Simulation summary

formula  symmetry  system  method  remark  a_iso for calcium-43 [MHz]  anisotropic ⁴³Ca hyperfine constant b (A∥ = a + 2b) [MHz]
wurtzite GaN  P63mc  Ca on Ga's site next to Fe on Ga's site, charge 0, spin 2, about Cs symmetry, nucleus: Ca with 4 N at 2.21 to 2.28 Å, part of the defect, 3.15 Å from the atom with the most spin  hybrid DFT (HSE06)  the isotropic part lacks core polarization  -0.21  0.42
monoclinic HfO2  P21/c  Ca on Hf's site next to N on O's site, charge -2, spin 1/2, on the O site with 4 Hf at a mean 2.20 Å, about C1 symmetry, nucleus: Ca with 6 O at 2.18 to 2.36 Å and 1 N at 2.48 Å, part of the defect, 2.48 Å from the atom with the most spin  PBEsol on HSE06 geometries  the isotropic part lacks core polarization  -4.45  -2.40